At the PBEsol level, half-Heusler CoMnTe (uniaxial strain ∥ [111]: -3%) (remark: without LO-TO splitting) shows a top zone-centre optical mode of 270 1/cm.
At the LDA level, InSn [P4/mmm] (+2% uniaxial strain along [100]) (remark: doubtful: the k-mesh, or the interpolation on it, may be too coarse; without LO-TO splitting) shows a top zone-centre optical mode of 93 1/cm.
At the MACE-MPA-0 (machine-learned potential) level, Mg₂SrS₃ (magnesium strontium sulfide) [P3̄m1] (remark: without LO-TO splitting) shows a top zone-centre optical mode of 353 1/cm.
According to PBEsol, SnZn3Te4 [P-43m] (remark: without LO-TO splitting) has a top zone-centre optical mode of 164 1/cm.